UCaBa₂O₆ (001) [P2₁/c, #14], outermost layer O, subsurface 2 Ba, from the bulk band edges
functional: HSE06
ionization energy: 4.91 eV

Nb₃ZrO₆ (101̄1) [R3̄, #148], outermost layer O, subsurface O and ZrNb, from the bulk band edges
functional: r2SCAN
ionization energy: 4.26 eV

MnSb₂F₁₂ (001) [P1̄, #2], outermost layer F, subsurface F, F and Sb, from the bulk band edges
functional: r²SCAN+U+rVV10
ionization energy: 9.28 eV

MnF₅ (021) [P2₁, #4], outermost layer F (out of MnF₄), subsurface a half layer of F, a half layer of F, Mn (out of MnF), a half layer of F and F, from the bulk band edges
functional: HSE06
remark: The electron affinity lies outside the usual range, so it may be wrong
ionization energy: 11.60 eV